DFT results

- pristine cobalt (0001) substrate, surface Co atom (bonded to H and 9 Co, and to Ge of the adsorbate; 0.1 Å above the adsorbate-free surface's top heavy atom; one of 2 alike) beside the adsorbed product of the step GeH4 → GeH3* + H*, 1.19 nm⁻² coverage: r2SCAN+rVV10 (remark: the product may have lower forms) bond length Co-H 1.63 Å, shortest bond length Co-Co 2.42 Å, longest bond length Co-Co 2.55 Å, bond length Co-Ge (to the adsorbate) 2.36 Å